First-principles data

PbAs$_{2}$O$_{6}$ (space group P-31m) / r2SCAN meta-GGA / density: 6.57 g/cm³ / energy above competing phases: -67 meV/atom / cohesive energy: 4.24 eV/atom; vs experiment: density 6.42 g/cm³ (288 K)
TaPdPt$_{2}$ (space group Pmmn) / r2SCAN meta-GGA / density: 18.24 g/cm³ / energy above competing phases: -34 meV/atom / cohesive energy: 6.55 eV/atom / states at Fermi level: 0.41 per eV per atom
RbNa$_{2}$Au$_{3}$Bi$_{2}$ (space group R-3m) / r²SCAN+rVV10 / density: 8.62 g/cm³ / energy above competing phases: 12 meV/atom / cohesive energy: 2.81 eV/atom
LiCa$_{2}$BC$_{2}$ (space group P4/mbm) / r2SCAN meta-GGA / density: 2.18 g/cm³ / cohesive energy: 4.60 eV/atom / states at Fermi level: 0.31 per eV per atom
CuAuAl$_{2}$Te$_{4}$ (space group I-42m) / r2SCAN meta-GGA / density: 5.98 g/cm³ / energy above competing phases: 35 meV/atom / cohesive energy: 3.32 eV/atom
triclinic Mn2FeMoO6 (space group P1) / r²SCAN+U / density: 5.29 g/cm³ / energy above competing phases: 90 meV/atom
KNbN2 (space group I-42d) / r2SCAN meta-GGA / density: 3.63 g/cm³ / energy above competing phases: 7 meV/atom / cohesive energy: 5.21 eV/atom
Ba$_{5}$Ga (space group P-62m) / r2SCAN meta-GGA / density: 4.20 g/cm³ / cohesive energy: 2.16 eV/atom / states at Fermi level: 1.16 per eV per atom
anatase HfO2 (space group I41/amd), no spin / r2SCAN meta-GGA / density: 8.32 g/cm³ / cohesive energy: 7.78 eV/atom; vs experiment: HfO2 (phase not stated): density 10.2 g/cm³, cohesive energy 7.815 eV per atom (heats of formation)
Sc$_{3}$ZrSb$_{2}$ (space group I4/mmm) / r2SCAN meta-GGA / density: 5.61 g/cm³ / energy above competing phases: 1 meV/atom / cohesive energy: 4.68 eV/atom / states at Fermi level: 0.76 per eV per atom
ThCo$_{2}$Si$_{2}$ (space group I4/mmm) / r2SCAN meta-GGA / density: 8.62 g/cm³ / energy above competing phases: -103 meV/atom / cohesive energy: 5.69 eV/atom / states at Fermi level: 0.52 per eV per atom
scheelite-type potassium perrhenate / r2SCAN meta-GGA / density: 4.73 g/cm³ / energy above competing phases: -211 meV/atom / cohesive energy: 5.35 eV/atom; vs experiment: density 4.68 g/cm³ (tetragonal)
BiSiF$_{6}$ (space group C2/m) / r²SCAN+rVV10 / density: 5.48 g/cm³ / cohesive energy: 4.54 eV/atom
hexagonal Y$_{3}$Ge$_{5}$ (space group P-62c) / r2SCAN meta-GGA / density: 6.08 g/cm³ / energy above competing phases: -15 meV/atom / cohesive energy: 4.74 eV/atom / states at Fermi level: 0.22 per eV per atom
CuGe2P2 (space group I-4) / DFT (PBEsol) / density: 4.64 g/cm³ / states at Fermi level: 0.48 per eV per atom
NaCd$_{4}$P$_{3}$ (space group R-3m) / rev-vdW-DF2 / density: 5.18 g/cm³ / energy above competing phases: 11 meV/atom
Rh$_{2}$CdIn (space group P4/mmm) / r2SCAN meta-GGA / density: 11.02 g/cm³ / cohesive energy: 3.97 eV/atom / states at Fermi level: 0.367 per eV per atom
Zr$_{4}$Al$_{3}$ (space group P6/mmm) / r2SCAN meta-GGA / density: 5.36 g/cm³ / cohesive energy: 5.30 eV/atom / states at Fermi level: 0.466 per eV per atom; vs experiment: density 5.3 g/cm³ (given as specific gravity)
Li5Pt3Sb3 (space group I-4m2) / r2SCAN meta-GGA / density: 8.91 g/cm³ / energy above competing phases: 4 meV/atom / cohesive energy: 3.68 eV/atom / states at Fermi level: 0.33 per eV per atom
H$_{3}$SI (space group P6$_{3}$mc) / r²SCAN+D4 / density: 2.68 g/cm³
lithium tungstate (space group I-4) / r2SCAN meta-GGA / density: 4.64 g/cm³ / energy above competing phases: 57 meV/atom / cohesive energy: 5.58 eV/atom
(HF)(NF$_{3}$) (space group Cmc2$_{1}$) / r2SCAN meta-GGA / density: 1.96 g/cm³ / energy above competing phases: 6 meV/atom / cohesive energy: 2.67 eV/atom
Ca6As (space group R-3m) / r2SCAN meta-GGA / density: 1.80 g/cm³ / energy above competing phases: 99 meV/atom / cohesive energy: 2.60 eV/atom / states at Fermi level: 0.38 per eV per atom
TlTaB$_{2}$O$_{6}$ (space group Pmn2$_{1}$) / r2SCAN meta-GGA / density: 6.01 g/cm³ / energy above competing phases: 1 meV/atom / cohesive energy: 6.50 eV/atom